First-principles data

r2SCAN+rVV10 gives a bilayer of GaSe-type GaInS2 (S-Ga-In-S from the bottom) on SnSe2 in AbC BccB stacking (stacking written from the bottom layer up, anion sites capitalized, lattice mismatch fully accommodated by strain) (remark: not checked against measurements) an energy relative to AbC AbbA stacking of 1.62 meV per unit cell, a d_int (distance between the layers' facing atomic planes) of 3.175 Å, a dipole potential step (upper vacuum relative to lower vacuum) of -319.1 mV, an interlayer shear phonon frequency with the layers treated as rigid of 14.4 cm^-1, a wavenumber of the rigid-layer breathing mode of 27.2 cm^-1 and a bottom-to-top interlayer electron transfer Δn of -0.99 ×10¹² cm⁻².
r2SCAN+rVV10 predicts that a bilayer of GaSe-type GaInSe2 (Se-In-Ga-Se from the bottom) on ZrSe2 with its upper layer shifted 1/6 of the cell's long diagonal from AbC CaaC stacking (sites lettered from the bottom, anions in capitals, strained to a common lattice, AbC AbbA is at 1/3) (remark: not checked against measurements) has an energy relative to AbC AbbA stacking of 47.82 meV per unit cell, a d_int (distance between the layers' facing atomic planes) of 3.489 Å and a dipole potential step (upper vacuum relative to lower vacuum) of 357.7 mV.